formula  space group  system  theory  remark  surface energy σ [J m-2]
cubic ScZrRuCo  F-43m  (110)-oriented surface, 6.7 Å film  r2SCAN+rVV10  -  2.42
LaSeF  P63/mmc  (11-20) surface, 4.2 Å film  DFT-PBEsol  -  0.56
rhombohedral RhCu5  R32  (10-10)-oriented surface, 5.1 Å film  hybrid DFT (HSE06)  doubtful: it includes the strain energy of another functional's geometry  1.67
orthorhombic Cs2SnBrI3  Immm  (100)-oriented surface, 5.8 Å film  r2SCAN+D3(BJ)  doubtful: the k-mesh, or the interpolation on it, may be too coarse  0.13